Calculated properties

Q: What does PBEsol ΔSCF on r2SCAN+rVV10 geometries give for a Hf atom (bonded to 3 N and 5 C, and to 2 O of the surface) of intact adsorbed HfCp(NMe2)3 on bare monoclinic HfO2(001) (coverage 0.95 per nm²) (remark: its lab check passed, but had no case like this; the surface is metastable, as it has a lower form; partly dissociated, with a bond stretched by over 18%; a bond of the surface opens; less sure for a transition metal in a compound)?
A: The core-level Hf 4f7/2 binding-energy shift (relative to the substrate's own line) is -0.71 eV.